Calculated properties

detailed balance with unit sticking on rev-vdW-DF2 predicts that F_ad on Mo(110) (remark: this method missed its lab check on binding energies) has a log10 of the desorption rate constant in s⁻¹ (200 °C) of -40.1, a log10 of the desorption rate constant in s⁻¹ (300 °C) of -30.6 and a log10 of the desorption rate constant in s⁻¹ (400 °C) of -23.9.
detailed balance with unit sticking on rev-vdW-DF2 predicts that NO adsorbed on Si-terminated hexagonal MoSi2(10-11) (remark: this method missed its lab check on binding energies; some starts fell apart, so it may be short-lived) has a log10 of the desorption rate constant in s⁻¹ (200 °C) of -8.7, a log10 of the desorption rate constant in s⁻¹ (300 °C) of -4.2 and a log10 of the desorption rate constant in s⁻¹ (400 °C) of -1.0.
detailed balance with unit sticking on optB88-vdW//rev-vdW-DF2 gives Ru(Me-amd)2(CO)2 adsorbed on Ru(10-15) (Me-amd: N,N'-dimethylacetamidinate) (remark: the same calculation in rev-vdW-DF2 missed its lab check on binding energies; some starts fell apart, so it may be short-lived) a log10 of the desorption rate constant in s⁻¹ (200 °C) of -33.8, a log10 of the desorption rate constant in s⁻¹ (300 °C) of -23.5 and a log10 of the desorption rate constant in s⁻¹ (400 °C) of -16.3.